Calculated properties

[DD-RSH-CAM] InAl3P4 (P-43m), Ba substitutional on Al, ordered alloy: shortest Ba–P separation, defect charge +2 = 2.97 Å, Ba dopant offset from the lattice site at q = +2 = 0.81 Å, shortest Ba–P separation, defect charge +1 = 2.90 Å, Ba dopant offset from the lattice site at q = +1 = 0.81 Å, shortest Ba–P separation, defect charge 0 = 2.88 Å, Ba dopant offset from the lattice site at q = 0 = 0.75 Å